Simulation summary

KBaP [#216], (111) slab by r2SCAN meta-GGA (remark: may be polar) → surface energy 0.37 J/m²
BaY2F8 [I222] by diffusion Monte Carlo on cohesion (with LDA's fixed nodes, against r2SCAN) → correction by diffusion Monte Carlo to the cohesive energy 0.03 eV per atom
MgHg2Se3 [#36] by r2SCAN+U → shear modulus 14 GPa, Young's modulus 39 GPa
Ba5(BO3)3Cl [#20] by PBE0 → computed band gap 6.10 eV
Ir3Zn2Si [P-3m1] by r2SCAN meta-GGA → density 15.43 g/cm³, energy above competing phases 10 meV/atom, cohesive energy 5.28 eV/atom, states at Fermi level 0.17 per eV per atom
BiSbTe [P3m1] by HSEsol → volume 32.4 Å³ per atom
Ag2CdSiO4 [I-4] by r2SCAN meta-GGA → magnetic moment 0.00 μB per atom
potassium superoxide [#15] by HSE06 hybrid DFT → computed band gap 2.53 eV
Mg14ZnGa [P-6m2], (20-21) surface by r2SCAN meta-GGA → surface energy 0.72 J/m²
Ba4OF6 [#137] by HSE06 hybrid DFT → formation energy -3.76 eV per atom
diphosphorus tetrachloride [#14], (11-2) slab by r2SCAN+rVV10 → surface energy 0.13 J/m²
copper metavanadate [#2] by r2SCAN+DMFT at 600 K, paramagnetic → largest instantaneous local moment along one axis by DMFT 0.93 μB, paramagnet's largest lasting local moment along one axis by DMFT 0.80 μB